DFT results

compound & system & theory & remark & result \\
\hline
amorphous SiO$_{2}$ surface with an OH density of 4.1 nm⁻² & reaction [C11H19O2]* + MoCl5 → Cl* + [C11H19O2]MoCl4 at a full inhibitor layer of 2,2,6,6-tetramethyl-3,5-heptanedione (enol) (bound by Hthd + OH* → C11H19O2* + H2O; 1.4 per nm²), supercell area of 1.45 nm² & optB88-vdW//r2SCAN+rVV10 & not checked against measurements; from a constrained structure, not a true saddle; one patch of a glass that a learned potential made; the reference layer relaxed to a lower form; the slab has a lower form & TS energy relative to separated reactants 3.13 eV; E$_{a}$ from the adsorbed state 4.00 eV \\
amorphous As$_{2}$Se$_{3}$ network & reaction As-As + H2O → As-OH + H-As of one molecule with one As-As bond, at one 2.57 Å bond picked for a low transition state and for a low product, with the attacked As bonded to 2 Se and 1 As, and the leaving As to 2 Se and 1 As at angles of 97° and 98° to the bond & rev-vdW-DF2 on r2SCAN+rVV10 geometries & barely checked against measurements; a learned potential made the glass; probably about 0.2 eV too low, to judge by coupled cluster on molecules; a higher saddle may lie on the way & TS energy (relative to the isolated molecule and bare glass) 0.86 eV; activation energy relative to the molecule's lowest-energy state next to the bond 1.19 eV \\
amorphous HfO$_{2}$ surface with an OH density of 6.7 nm⁻² & reaction [C2H5O]* + Hf(OtBu)4 → OtBu* + [C2H5O]Hf(OtBu)3 (Hf(OtBu)4 = tetrakis(tert-butoxo)hafnium) at a full inhibitor layer of ethanol (bound by EtOH + OH* → C2H5O* + H2O; 5.9 per nm²), supercell area of 1.19 nm² & rev-vdW-DF2//r2SCAN+rVV10 & not checked against measurements; from a constrained structure, not a true saddle; one patch of a glass that a learned potential made; the constraint may raise the top & TS energy relative to separated reactants 2.18 eV \\
amorphous Si3N4 with 4.3 NH2 and 4.3 NH per nm² & reaction [C2H3O2]* + Mo(C6H6)2 → [C2H3O2]Mo(C6H6)* + C6H6 at a full inhibitor layer of acetic acid (bound by AcOH + NH2* → C2H3O2* + NH3; 4.3 per nm²), 1.16 nm² cell & HSE06-D3(BJ)//r2SCAN+rVV10 & not checked against measurements; a structure isn't fully relaxed; from a constrained structure, not a true saddle; its edge-sharing tetrahedra may be unusually reactive; one patch of a glass that a learned potential made; the slab has a lower form; the true top may be higher & TS energy relative to separated reactants 0.09 eV \\